{"formula": "La2IrZn", "sg": "Amm2", "case": "193Ir Mössbauer spectrum", "xc": "r²SCAN", "Ir isomer shift relative to Ir metal [mm/s]": 1.95}
{"formula": "C17H21BrO", "sg": "No. 4", "xc": "r²SCAN+rVV10", "C 2p electron count per atom (filled states)": 2.9, "centroid of the occupied C 2p PDOS (E_VBM = 0) [eV]": -4.79, "H 1s electron count per atom (filled states)": 0.7, "centroid of the occupied H 1s PDOS (E_VBM = 0) [eV]": -5.13, "O 2p electron count per atom (filled states)": 4.5, "centroid of the occupied O 2p PDOS (E_VBM = 0) [eV]": -3.84}
{"formula": "ScZr5Rh6", "sg": "No. 65", "xc": "r²SCAN", "resistivity × MFP, worst axis [×10⁻¹⁶ Ω m²]": 8.42}
{"formula": "La2AlVO6", "sg": "P21/c", "xc": "r²SCAN+U", "energy above the hull (EAH) [meV per atom]": 9, "D_calc [g cm⁻³]": 6.50}
{"formula": "Ag3IrBr7", "sg": "Cm", "xc": "HSE", "calculated direct band gap [eV]": 0.33}
{"formula": "Ti4GaAs", "sg": "P4/mcc", "xc": "r²SCAN", "volume-normalized absorption cross section of a small nanosphere in water (400–700 nm) [μm²/μm³]": 17, "volume-normalized absorption cross section of a small nanosphere in water (700–1350 nm) [μm²/μm³]": 4.9}
{"formula": "Zr6CuBi2", "sg": "No. 189", "xc": "r²SCAN", "Zr 4d partial density of states at the Fermi level per eV per Zr atom": 0.98, "Cu 3d partial density of states at the Fermi level per eV per Cu atom": 0.29, "Bi 6s partial density of states at the Fermi level per eV per Bi atom": 0.010, "Bi 6p partial density of states at the Fermi level per eV per Bi atom": 0.074}
{"formula": "HgIn2Se3S", "sg": "No. 1", "xc": "HSE", "calculated direct band gap [eV]": 1.57, "calculated electronic band gap E_g with SOC included [eV]": 1.46, "calculated lowest direct energy gap with spin–orbit effects [eV]": 1.46}